A (001)-oriented film of RhSb (approximately 10 Å thick, with As on the outermost Sb sites) was studied in DFT (r2SCAN), where its E<sub>vac</sub> − E<sub>F</sub> equals 4.95 eV.